First-principles data

formula & space group & case & method & result \\
\hline
PbCl2-type BaBr2 & - & - & r²SCAN & calculated smallest direct band-gap energy Eg,dir 4.80 eV \\
β-HgO2 & - & - & r2SCAN+rVV10 & crystal density 8.86 g/cm³; formation energy ΔEcp relative to the most competing phases 300 meV per atom; cohesive energy Ec 2.17 eV per atom \\
LiCuO2 & Fd-3m & - & r2SCAN+rVV10 & crystal density 5.03 g/cm³; cohesive energy Ec 4.16 eV per atom \\
Tl4TaS4Br & I-4 & - & rev-vdW-DF2 & net magnetic moment μ 0.0 μB/atom \\
FeSbSe & No. 31 & - & r²SCAN & volume 19 Å³ per atom \\
As2MoRbRe & No. 187 & - & r²SCAN & net magnetic moment μ 0.0 μB/atom \\
Ta3BeN & Cmcm & wavelength: 633, thickness: 10 & r²SCAN & CIELAB chroma C*ab 4; solar absorptivity of a planar surface 45 %; visible light transmission (VLT) at 10 nm film thickness 24 %; width of the spectral range with hyperbolic behavior 0.00 eV; polarization-dependent reflectance difference (633 nm) 3 points \\
Al2HfS4 & No. 164 & - & r2SCAN+rVV10 & net magnetic moment μ 0.0 μB/atom \\